{"formula": "ordered MgSn0.5Si0.5N2", "sg": "I-42m, tetragonal", "xc": "r2SCAN", "lattice thermal conductivity along a at 300 K by the Boltzmann equation in r2SCAN [W/(m K)]": 53.08, "lattice thermal conductivity along b at 300 K by the Boltzmann equation in r2SCAN [W/(m K)]": 53.08, "lattice thermal conductivity along c at 300 K by the Boltzmann equation in r2SCAN [W/(m K)]": 41.86, "free path beyond which half of the heat is carried at 300 K by the Boltzmann equation in r2SCAN [nm]": 213.5, "mean lattice thermal conductivity with one isotope of each element at 300 K by the Boltzmann equation in r2SCAN [W/(m K)]": 55.24, "share of the heat-carrying phonons' scattering that is by four-phonon collisions at 300 K by the Boltzmann equation in r2SCAN [%]": 1.6}
{"formula": "AgGa2AsSe2", "sg": "I-4m2, tetragonal", "xc": "r2SCAN+rVV10", "bulk modulus [GPa]": 64}
{"formula": "CdAlSbSe", "sg": "R3m", "xc": "derived from AMSET without the carriers' screening of phonons (r2SCAN's bands fitted to HSE06's, with spin-orbit coupling), and from the phonons' Boltzmann equation (r2SCAN+rVV10)", "peak figure of merit with electrons at 600 K for the lattice scaled from 300 K": 0.098}
{"formula": "ordered Ba0.5Sr0.5O", "sg": "R-3m, rhombohedral", "xc": "an optimally tuned hybrid (PBE-based, with a spin-orbit correction)", "calculated excess of the least direct gap over the band gap, by the optimally tuned hybrid [eV]": 0.00}